Simulation summary

FeCo2Pd6 in P-31m | r²SCAN | shear modulus 64 GPa | elastic modulus (E) 172 GPa
V5O12 in Pmmn | r²SCAN | shear modulus 34 GPa | elastic modulus (E) 86 GPa
CuAu2V3O12 in C2/c | r2SCAN+U | shear modulus 14 GPa | elastic modulus (E) 34 GPa
CuGaGeTe4 in I-4 | r2SCAN+rVV10 | shear modulus 22 GPa | elastic modulus (E) 56 GPa
AlTiO3F in P42/m | r²SCAN | shear modulus 83 GPa | elastic modulus (E) 219 GPa
ThW6S8 in R-3 | r²SCAN | shear modulus 60 GPa | elastic modulus (E) 153 GPa
CoNi in P-6m2 | r²SCAN | shear modulus 100 GPa | elastic modulus (E) 262 GPa; vs expt.: CoNi (fcc, Fm-3m): shear modulus 69.6 GPa, Young's modulus 183.4 GPa (tensile test)
Nb4N5 in I4/m | PBEsol | shear modulus 175 GPa | elastic modulus (E) 439 GPa
Lu2Sc2C3 in I213 | r2SCAN+rVV10 | shear modulus 54 GPa | elastic modulus (E) 138 GPa
Y2Ga2Sb in R-3m | r²SCAN | shear modulus 48 GPa | elastic modulus (E) 118 GPa
Na2Sr7O8 in P-3m1 | r2SCAN+rVV10 | shear modulus 56 GPa | elastic modulus (E) 140 GPa
La4AlN3 in P4mm | r²SCAN | shear modulus 47 GPa | elastic modulus (E) 120 GPa